Calculated properties

r2SCAN+rVV10 with HSE06 band edges predicts that P-421m AgYTe2(001) on P2/c ScTaO4(010) has a valence offset (film less substrate) of 3.65 eV and a conduction offset (film less substrate) of -0.71 eV. r2SCAN+rVV10 with HSE06 band edges gives P-3m1 CaZn2P2(0001) on P41212 SiO2(001) a valence offset (film less substrate) of 3.72 eV and a conduction offset (film less substrate) of -2.34 eV. r2SCAN+rVV10 predicts that the GaSb(110)/AgAlTe2(110) heterojunction, fit 3 (remark: this method missed its lab check) has a valence offset (film less substrate) of 0.72 eV and a conduction offset (film less substrate) of -0.57 eV. HSE06 hybrid DFT gives the CuAlTe2(110)/cubic CdS(110) heterojunction a valence offset (film less substrate) of 1.62 eV. r2SCAN+rVV10 with HSE06 band edges predicts that the AlSb(100)/CaB2O4(101) heterojunction has a valence offset (film less substrate) of 3.32 eV and a conduction offset (film less substrate) of -2.34 eV. r2SCAN+rVV10 with HSE06 band edges predicts that the orthorhombic BaTiO3(010)/GdScO3(001) heterojunction (remark: 4f levels left out) has a valence offset (film less substrate) of -0.52 eV and a conduction offset (film less substrate) of -3.29 eV. r2SCAN+rVV10 with HSE06 band edges predicts that the PbZrO3(100)/BAs(110) heterojunction has a valence offset (film less substrate) of -0.92 eV and a conduction offset (film less substrate) of 0.86 eV. r2SCAN+rVV10 with HSE06 band edges predicts that the BiGaO3(001)/Cs2S(100) heterojunction has a valence offset (film less substrate) of -0.97 eV and a conduction offset (film less substrate) of -1.25 eV. r2SCAN+rVV10 with HSE06 band edges gives the MgF2(100)/Xe(100) heterojunction a valence offset (film less substrate) of -3.50 eV and a conduction offset (film less substrate) of -0.84 eV. r2SCAN+rVV10 with HSE06 band edges predicts that P63mc AlN(10-10) on P-3m1 CaZn2P2(10-11) has a valence offset (film less substrate) of -2.28 eV and a conduction offset (film less substrate) of 1.87 eV. r2SCAN+rVV10 with HSE06 band edges gives the AlP(110)/c-BN(110) heterojunction a valence offset (film less substrate) of 1.53 eV and a conduction offset (film less substrate) of -2.00 eV. r2SCAN+rVV10 with HSE06 band edges predicts that the SrCN2(01-12)/Ba3P2O8(0001) heterojunction has a valence offset (film less substrate) of 1.47 eV and a conduction offset (film less substrate) of -1.18 eV.